Simulation summary

Compound & Symmetry & Method & Remark & Result \\
\hline
CaRe2O8 & P-3m1 & LDA+U & doubtful: it relaxed to a cell whose proportions differ from the given one's by over 8% & second-order elastic constant C13 34.81 GPa; second-order elastic constant C33 36.44 GPa; second-order elastic constant C44 33.18 GPa; VRH Poisson's ratio 0.293 \\
CsLiCdO2 & P3m1 & DFT (PBEsol) & - & second-order elastic constant C13 49.80 GPa; second-order elastic constant C33 114.1 GPa; second-order elastic constant C44 26.74 GPa; VRH Poisson's ratio 0.311; polycrystalline P-wave velocity 4.063 km s⁻¹; polycrystalline transverse sound velocity 2.127 km s⁻¹ \\
LaYAgMg & P4mm & DFT (PBEsol) & - & second-order elastic constant C13 40.41 GPa; second-order elastic constant C33 59.78 GPa; second-order elastic constant C44 30.96 GPa; Drude plasma energy ħω_p averaged over directions 3.064 eV; intraband plasma energy for polarisation parallel to the basal plane 3.151 eV; bare c-axis plasma frequency ωp,c 2.881 eV \\
Li2NbPO6 & R-3 & DFT (PBEsol) & - & second-order elastic constant C13 111.3 GPa; second-order elastic constant C33 349.2 GPa; second-order elastic constant C44 153.1 GPa; VRH Poisson's ratio 0.198; polycrystalline P-wave velocity 9.139 km s⁻¹; polycrystalline transverse sound velocity 5.610 km s⁻¹ \\
K3InBr4 & I4/mmm & DFT (PBEsol) & - & second-order elastic constant C13 5.65 GPa; second-order elastic constant C33 39.08 GPa; second-order elastic constant C44 4.16 GPa; VRH Poisson's ratio 0.303; polycrystalline P-wave velocity 2.871 km s⁻¹; polycrystalline transverse sound velocity 1.525 km s⁻¹ \\
LaAuO & P4/nmm & HISS & - & second-order elastic constant C13 56.18 GPa; second-order elastic constant C33 113.0 GPa; second-order elastic constant C44 10.64 GPa; VRH Poisson's ratio 0.361; polycrystalline P-wave velocity 3.413 km s⁻¹; polycrystalline transverse sound velocity 1.591 km s⁻¹ \\
TiMg2 & P6/mmm & BEEF-vdW & - & second-order elastic constant C13 24.97 GPa; second-order elastic constant C33 113.4 GPa; second-order elastic constant C44 18.28 GPa; VRH Poisson's ratio 0.276; polycrystalline P-wave velocity 6.078 km s⁻¹; polycrystalline transverse sound velocity 3.381 km s⁻¹ \\
NbRu2Cu & P4/mmm & DFT (PBEsol) & - & second-order elastic constant C13 225.9 GPa; second-order elastic constant C33 332.2 GPa; second-order elastic constant C44 153.9 GPa; Drude plasma energy ħω_p averaged over directions 5.537 eV; intraband plasma energy for polarisation parallel to the basal plane 5.830 eV; bare c-axis plasma frequency ωp,c 4.900 eV \\